Task: estimate the ωB97X-D3(BJ) result for the gas-phase ligand exchange RhCl3 + AlI3 → RhCl2I + AlClI2.
Answer: d(Rh–I) of the new bond in the first product 2.46 Å, Rh–I Mayer bond order in the first product (new bond) 1.20 and Hirshfeld stockholder charge on the first product's rhodium atom 0.39 e